Calculated properties

DFT (PBEsol) run on potassium thallium gallium fluoride (KTl2GaF6) in R-3 finished: density = 6.17 g/cm³
r2SCAN meta-GGA run on CaLa2Au3Pb3 intermetallic in Imm2 finished: density = 9.83 g/cm³, energy above competing phases = 18 meV/atom, cohesive energy = 3.97 eV/atom, states at Fermi level = 0.45 per eV per atom
r2SCAN meta-GGA run on nickel cobalt selenide (NiCo2Se2) in I4/mmm finished: density = 5.49 g/cm³, cohesive energy = 3.70 eV/atom, states at Fermi level = 0.785 per eV per atom
r²SCAN+D4 run on H2O2Cl4 in P2_1/c finished: density = 1.90 g/cm³
r²SCAN+rVV10 run on KCdBi intermetallic in P4/nmm finished: density = 6.04 g/cm³, energy above competing phases = 6 meV/atom, cohesive energy = 2.02 eV/atom, states at Fermi level = 0.07 per eV per atom
HSE06+D3 run on HfSCl in Pmmn finished: density = 6.56 g/cm³
DFT (PBE) run on SmNi4Ge in Cmmm finished: density = 8.78 g/cm³, energy above competing phases = -34 meV/atom, states at Fermi level = 0.73 per eV per atom
r2SCAN meta-GGA run on zinc chromium selenide (ZnCr2Se4) in Fd-3m finished: density = 5.51 g/cm³, energy above competing phases = -30 meV/atom, cohesive energy = 3.52 eV/atom [expt.: density = 5.55 g/cm³ (spinel, X-ray)]
DFT (PBE) run on Nb2MoRh intermetallic in P4_2/mmc finished: density = 9.63 g/cm³, energy above competing phases = 76 meV/atom, cohesive energy = 6.68 eV/atom, states at Fermi level = 1.31 per eV per atom
DFT (PBE) run on TeSeO4 in Ima2 finished: density = 4.44 g/cm³, energy above competing phases = -21 meV/atom, cohesive energy = 3.78 eV/atom [expt.: TeSeO4 (Cc): density = 4.927 g/cm³ (X-ray diffraction)]
DFT (PBE) run on Nb2RuPdSn2 in I-42d finished: density = 8.66 g/cm³, cohesive energy = 5.43 eV/atom
r2SCAN meta-GGA run on nickel iron nitride (NiFeN) in P4/mmm finished: density = 7.31 g/cm³, energy above competing phases = 92 meV/atom, cohesive energy = 4.73 eV/atom, states at Fermi level = 0.58 per eV per atom
r²SCAN+rVV10 run on rubidium chromium hydride (Rb3Cr2H9) in R3m finished: density = 2.82 g/cm³, energy above competing phases = -23 meV/atom, cohesive energy = 2.45 eV/atom
r2SCAN meta-GGA run on B2 AlOs finished: density = 13.40 g/cm³, energy above competing phases = 30 meV/atom, cohesive energy = 6.30 eV/atom, states at Fermi level = 0.62 per eV per atom [expt.: density = 13.288 g/cm³ (X-ray)]
r2SCAN meta-GGA run on GdBiF6 in Pmc21 finished: density = 7.68 g/cm³, energy above competing phases = 3 meV/atom, cohesive energy = 4.96 eV/atom
r2SCAN meta-GGA run on strontium calcium fluoride (SrCaF4) in R-3m finished: density = 3.81 g/cm³, energy above competing phases = 13 meV/atom, cohesive energy = 5.46 eV/atom
r2SCAN meta-GGA run on CaYTl in P63/mmc finished: density = 6.30 g/cm³, energy above competing phases = 57 meV/atom, cohesive energy = 3.15 eV/atom, states at Fermi level = 0.23 per eV per atom
r2SCAN meta-GGA run on Na5SbO5 in C2/m finished: density = 3.69 g/cm³, energy above competing phases = 11 meV/atom, cohesive energy = 3.71 eV/atom
r2SCAN meta-GGA run on rubidium mercury palladium fluoride (Rb2HgPdF6) in I4/m finished: density = 5.72 g/cm³, energy above competing phases = 16 meV/atom, cohesive energy = 3.28 eV/atom
r²SCAN+rVV10 run on PbUO4 in Pbcm finished: density = 9.36 g/cm³, energy above competing phases = -62 meV/atom, cohesive energy = 6.11 eV/atom
r2SCAN meta-GGA run on NiSiP4 in P2/m finished: density = 3.88 g/cm³, energy above competing phases = 48 meV/atom, cohesive energy = 4.06 eV/atom, states at Fermi level = 0.24 per eV per atom
DFT (PBE) run on gallium arsenide (GaAs) finished: density = 5.07 g/cm³, energy above competing phases = -351 meV/atom, cohesive energy = 3.15 eV/atom [expt.: density = 5.32 g/cm³ (cubic, 298 K), cohesive energy = 3.18 eV per atom]
r²SCAN+U+rVV10 run on thallium iron chloride (Tl4Fe3Cl12) in C2/m finished: density = 5.06 g/cm³
r²SCAN+rVV10 run on Ga2AlTe3 in C2/m finished: density = 4.93 g/cm³, energy above competing phases = -4 meV/atom, cohesive energy = 3.32 eV/atom
r²SCAN+rVV10 run on Ba2SrP2O8 in R-3m finished: density = 5.05 g/cm³, energy above competing phases = 10 meV/atom, cohesive energy = 6.00 eV/atom
DFT (PBE) run on titanium manganese silicide (TiMn2Si6) in C222 finished: density = 4.87 g/cm³, energy above competing phases = 72 meV/atom, cohesive energy = 4.87 eV/atom
r2SCAN meta-GGA run on NiIrZnGa intermetallic in F-43m finished: density = 12.46 g/cm³, energy above competing phases = 6 meV/atom, cohesive energy = 4.39 eV/atom, states at Fermi level = 0.45 per eV per atom
r²SCAN+U run on CoGeF8 in P2_1/c finished: density = 3.86 g/cm³, energy above competing phases = 1 meV/atom
r2SCAN meta-GGA run on lithium copper nitride (Li2CuN) in P6/mmm finished: density = 3.54 g/cm³, energy above competing phases = 35 meV/atom, cohesive energy = 3.29 eV/atom
DFT (PBEsol) run on LiKSi2O5 in Cc finished: density = 2.50 g/cm³
r2SCAN meta-GGA run on La6Pd7Bi6 intermetallic in Cm finished: density = 9.31 g/cm³, energy above competing phases = 38 meV/atom, cohesive energy = 4.49 eV/atom
r²SCAN+U run on copper cobalt oxide (Cu2CoO4) in Fd-3m finished: density = 5.91 g/cm³, energy above competing phases = 19 meV/atom, states at Fermi level = 0.06 per eV per atom